DFT results

Calculations on LuFe4B (space group P6/mmm) with DFT-r2SCAN yield an intraband plasma frequency of 3.45 eV, a r.m.s. Fermi speed of 4.06 ×10⁵ m/s, a product of resistivity and mean free path of 19.1 ×10⁻¹⁶ Ω m², a minimum plasma frequency of 2.78 eV, an ωp,max of 4.50 eV and a ρ0λ along the best axis of 14.1 ×10⁻¹⁶ Ω m². Calculations on Sr₂ZnBi₂ (space group Ibam, no. 72) with r2SCAN+rVV10 yield a volume of 33.1 Å³/atom. Calculations on LaYTe6 (space group Amm2) with r2SCAN+rVV10 yield a 5d orbital population per La atom (occupied states) of 2.1, a 4f orbital population per La atom (occupied states) of 0.2, a normalized first moment of the occupied La 4f projected density of states about EF of -1.51 eV, a 4d orbital population per Y atom (occupied states) of 2.0, a 5s orbital population per Te atom (occupied states) of 1.8 and a normalized first moment of the occupied Te 5s projected density of states about EF of -11.01 eV. With DFT-r2SCAN, we obtain for TiNb₅Mo₆ (space group Immm, no. 71) a volume-normalized absorption cross section of a small nanosphere in water (400–700 nm) of 12 μm²/μm³ and a volume-normalized absorption cross section of a small nanosphere in water (700–1350 nm) of 3.8 μm²/μm³. Calculations on Ti₃Pd₂Al₂ (space group R3̄m, no. 166) with DFT-r2SCAN yield a ρλ along the worst axis of 33.2 ×10⁻¹⁶ Ω m² and a transport spin polarization Pt of -15 %. With DFT-r2SCAN, we obtain for LaCoAs₂ (space group P4/nmm, no. 129) an average atomic basin volume of lanthanum from Bader analysis of 21.6 Å3, an average atomic basin volume of cobalt from Bader analysis of 12.6 Å3 and an average atomic basin volume of arsenic from Bader analysis of 23.4 Å3. With r2SCAN+U, we obtain for Sc3TiO6 (space group P-1) an effective density of states for holes at T = 300 K of 3.6e+20 cm⁻³ and an energy offset ΔE to the next same-spin valence band of 0.22 eV. Calculations on LiBiSn2Se4 (space group P2/m) with DFT-HSE06 yield a calculated Eg of 0.00 eV.